{"compound": "hydroxylated monoclinic HfO2(-111), with 2.3 terminal OH and 2.3 bridging OH per nm²", "system": "surface O atom (bonded to 2 Hf, and to Zr of the adsorbate; accepting an H bond from O; 0.7 Å below the adsorbate-free surface's top heavy atom) beside reacted ZrCl4 (split into Cl3Zr (on Hf and O) and Cl (on Hf)), coverage 0.76 per nm²", "method": "r2SCAN on r2SCAN+rVV10 geometries", "remark": "other products may be lower", "Bader charge of O (ground state) [e]": -1.30, "Bader charge of O (with the core hole, counting its charge) [e]": -0.80}
{"compound": "α-Al2O3", "space_group": "R-3c", "system": "Bi on Al's site, charge +2, atom: O with 3 Al at 1.87 to 2.05 Å and 1 Bi at 2.01 Å, 2.0 Å from the defect", "method": "r²SCAN", "Bader charge of O (ground state) [e]": -1.41, "change in the Bader charge of O (from the perfect crystal) [e]": 0.26}